Calculated properties

hexagonal La2O3 (P-3m1), F on O's site next to a vacancy of O, charge -3, spin 1, on the O site with 6 La at a mean 2.73 Å and the O site with 4 La at a mean 2.39 Å, about C1 symmetry, nucleus: La with 5 O at 2.35 to 3.01 Å and 1 F at 2.91 Å, with the most spin | PBEsol on HSE06 geometries (remark: hardly checked against measurements for such a metal; the ground state is unsure; the orbital term is left out, and may be large; the isotropic part lacks core polarization) | isotropic hyperfine constant a_iso of ¹³⁹La: 55.6 MHz | anisotropic HF constant b of ¹³⁹La (defined by A∥ = a + 2b): -3.43 MHz